Simulation summary

Al(CH3CH(CH2)CH3)2Br adsorbed on Al-terminated Al3Ta(110); rev-vdW-DF2 (remark: some starts fell apart, so it may be short-lived); shortest Al-Al bond length at the adsorbate/surface interface 2.68 angstrom; shortest adsorbate-to-substrate Al–Ta bond distance 2.83 angstrom; shortest adsorbate-to-substrate Br–Al bond distance 2.54 angstrom; shortest adsorbate-to-substrate C–Al bond distance 2.28 angstrom; aluminum–bromine bond length in the adsorbate 2.63 angstrom; maximum Al-C bond length within the adsorbate 2.20 angstrom
Al(N(CH3)2)2(acac)* on Al–Rh-terminated RhAl(110), acac: acetylacetonate; rev-vdW-DF2; shortest Al-Al bond length at the adsorbate/surface interface 3.11 angstrom; shortest adsorbate-to-substrate C–Rh bond distance 2.17 angstrom; shortest adsorbate-to-substrate O–Al bond distance 1.90 angstrom; shortest adsorbate-to-substrate N–Rh bond distance 2.29 angstrom; longest carbon-carbon bond length in the adsorbate 1.52 angstrom; aluminum–oxygen bond length in the adsorbate 1.81 angstrom